## Bi at the Σ11 (332)[1-10] symmetric tilt grain boundary in bcc Mo, one segregated atom for every 0.93 nm² of boundary
r2SCAN meta-GGA results
remark: only its sign was checked against measurements
Rice-Wang embrittlement energy per solute atom, signed negative for embrittlers and positive for cohesion enhancers, solute at its lowest-energy site on either fracture surface: -3.27 eV
change in work of separation per unit area (solute at its most stable site on either fracture surface): -0.56 J/m²